Calculated properties

Task: estimate the r²SCAN result for Ba12BiO32V7 in Cm.
Answer: net moment 0.00 μB/atom

Task: estimate the r²SCAN result for Cu2Yb in Fd-3m.
Answer: net moment 0.00 μB/atom

Q: What does r2SCAN+rVV10 give for Pd4Pt2Au3Bi in Imm2?
A: The net moment is 0.00 μB/atom.

Task: estimate the r²SCAN result for N17Ta18 in P-6m2 (remark: the magnetic order is undecided).
Answer: net moment 0.02 μB/atom

Q: What does r²SCAN give for AsSc3Se2 in Immm?
A: The net moment is 0.00 μB/atom.

Q: What does r²SCAN give for SScSiY in Cmcm?
A: The net moment is 0.00 μB/atom.

Q: What does r²SCAN give for AsAuCs2Mg in P63/mmc?
A: The net moment is 0.00 μB/atom.

Q: What does r²SCAN give for Er4Mg3Si2 in Cmmm (remark: 4f moments left out)?
A: The net moment is 0.00 μB/atom.

Q: What does r²SCAN give for KMn4Se8 in R-3m?
A: The net moment is 1.00 μB/atom.

Q: What does r2SCAN+U give for AlCu16La15O48 in Cm?
A: The net moment is 0.00 μB/atom.

Task: estimate the r²SCAN result for PbPoO3 in P21/c.
Answer: net moment 0.00 μB/atom

Q: What does r²SCAN give for S38Ta6TiV12W in P3?
A: The net moment is 0.00 μB/atom.

Q: What does r²SCAN give for AlSc12Se16 in I-43m?
A: The net moment is 0.00 μB/atom.

Task: estimate the HSE06+D3 result for Cs2GeMgS4 in P42/nnm.
Answer: net moment 0.00 μB/atom

Task: estimate the r2SCAN+rVV10 result for tin selenide (SnSe) in Cmmm.
Answer: net moment 0.00 μB/atom

Task: estimate the r2SCAN+rVV10 result for Bi10MnTe7 in C2/m.
Answer: net moment 0.00 μB/atom

Q: What does r2SCAN+rVV10 give for BiMgZr in P4/nmm?
A: The net moment is 0.00 μB/atom.

Task: estimate the r²SCAN result for B2Co3Zr in R-3m.
Answer: net moment 0.00 μB/atom

Q: What does r²SCAN give for Al3TaN4 in P3m1?
A: The net moment is 0.00 μB/atom.

Task: estimate the HSE06 result for L12 Ga3Ho (remark: 4f moments left out).
Answer: net moment 0.00 μB/atom

Task: estimate the r²SCAN result for As4Cs4TiZr in I-4.
Answer: net moment 0.00 μB/atom

Task: estimate the r²SCAN result for CdNbW8 in C2/m.
Answer: net moment 0.00 μB/atom

Task: estimate the r²SCAN result for Ag8CrV7F48 in C2/m (remark: the magnetic order is undecided).
Answer: net moment 0.02 μB/atom

Q: What does r²SCAN give for BeCN2 in Fddd?
A: The net moment is 0.00 μB/atom.

Q: What does r²SCAN give for Zr3TlC2Sb in P3m1?
A: The net moment is 0.00 μB/atom.

Q: What does r²SCAN give for ZrTa2O7 in C2/c?
A: The net moment is 0.00 μB/atom.

Q: What does r²SCAN give for CaCu2O2 in I41/amd?
A: The net moment is 0.00 μB/atom.

Q: What does r2SCAN+rVV10 give for Al2Ga2Sb2SiTe in C2?
A: The net moment is 0.00 μB/atom.

Q: What does r2SCAN+U give for Sr2CoWO6 in P21/c?
A: The net moment is 0.00 μB/atom.

Q: What does r²SCAN give for Cu17SiP9 in I-4m2?
A: The net moment is 0.00 μB/atom.

Task: estimate the r²SCAN result for Ba2Sr2Ta3NbO14 in Cm.
Answer: net moment 0.00 μB/atom

Task: estimate the r²SCAN result for Ni2PtGa in P4/mmm.
Answer: net moment 0.24 μB/atom